DFT results

According to PBEsol, SiGe₂C [R3m] has a DOS near E_F (about ±0.2 eV) of 0.273 states/eV per atom and an average Fermi velocity of 8.707 10⁵ m/s.
At the WC level, LaCa₂CP [P4mm] (-0.75% biaxial strain in the (001) plane) shows a DOS near E_F (about ±0.2 eV) of 0.081 states/eV per atom.
At the LDA level, WReS4 [P-6m2] shows a DOS near E_F (about ±0.2 eV) of 0.599 states/eV per atom, a spin polarization near the Fermi level of 6.19 % and a max. atomic spin moment m_s of 0.208 μB.
At the LDA level, AlHfN [P31m] shows a DOS near E_F (about ±0.2 eV) of 0.361 states/eV per atom.
According to LDA, Ag5CuSn2 [Pmm2] has a DOS near E_F (about ±0.2 eV) of 0.282 states/eV per atom.
At the rSCAN level, ZrHf₂C₃ [I4/mmm] shows a DOS near E_F (about ±0.2 eV) of 0.120 states/eV per atom.
According to AM05, VCuSSe [Pmm2] has a DOS near E_F (about ±0.2 eV) of 0.443 states/eV per atom, an average Fermi velocity of 2.482 10⁵ m/s, a spin polarization near the Fermi level of 99.86 % and a max. atomic spin moment m_s of 1.885 μB.
According to PBEsol, Al₂Ni₂CoTi [Amm2] has a DOS near E_F (about ±0.2 eV) of 0.728 states/eV per atom.